Simulation summary

At the r2SCAN meta-GGA level, Ho2CrO6 (#142) (remark: 4f moments left out) shows a magnetic moment of 0.0 μB/atom.
According to r2SCAN+rVV10, CaPbF6 (#148) has a magnetic moment of 0.0 μB/atom.
According to r2SCAN meta-GGA, NaCuH3 (#139) has a magnetic moment of 0.0 μB/atom.
At the r2SCAN+rVV10 level, Hg2SiF6 (#19) shows a magnetic moment of 0.0 μB/atom.
At the r2SCAN meta-GGA level, Sc4Au3In (#229) shows a magnetic moment of 0.0 μB/atom.
At the r2SCAN meta-GGA level, Na2Nb4O11 (Cmm2) shows a magnetic moment of 0.0 μB/atom.
According to r2SCAN meta-GGA, Sn4AsSe3 (#221) has a magnetic moment of 0.0 μB/atom.
According to HSE06 hybrid DFT, CuAu-ordered Ga2SbAs has a magnetic moment of 0.0 μB/atom.
According to r2SCAN+D4, PNCl2 (#62) has a magnetic moment of 0.0 μB/atom.
At the r2SCAN+D4 level, GeAsSe (C2/m) shows a magnetic moment of 0.0 μB/atom.
According to r2SCAN meta-GGA, Mg3B16 (Pm) has a magnetic moment of 0.0 μB/atom.
According to HSE06 hybrid DFT, MgZnSi (#216) has a magnetic moment of 0.0 μB/atom.
According to r2SCAN meta-GGA, Ba2CuO3 (#71) has a magnetic moment of 0.0 μB/atom.
At the r2SCAN+rVV10 level, La3CuSiSe7 (#173) shows a magnetic moment of 0.0 μB/atom.
According to r2SCAN+rVV10, HfAl7 (#123) has a magnetic moment of 0.0 μB/atom.
At the r2SCAN meta-GGA level, Mn2GaAl (I4/mmm) shows a magnetic moment of 0.0 μB/atom.